## InGa2AlS6 (R3)
GGA-PBE results
volume per atom: 19.4 A^3/atom

## MoSe4Ta (#8), under biaxial strain of +1% in the (100) plane
PBE+D3(BJ) results
volume per atom: 20.6 A^3/atom

## As3Ga2In4Sb3 (#8)
PET-OMAD-S (machine-learned potential) results
volume per atom: 29.3 A^3/atom

## Ba2O6SnTa (#123), under biaxial strain of +3.6% in the (001) plane
GGA-PBEsol results
volume per atom: 15.3 A^3/atom